compound	space group	system	method	result
mu-Co7Mo6	-	-	r²SCAN+rVV10	magnetic moment 0.9 μB per atom
ordered ZnS0.25Se0.75	Amm2	-1.5% axial strain along [010] at fixed cross-section	r²SCAN	theoretical E_g 2.0 eV